Computed values

1. IrTiHf(013) surface in Imma: r2SCAN work function Φ 4.01 eV
2. HfCu2 in I4/mmm, (110) surface: r2SCAN work function Φ 4.34 eV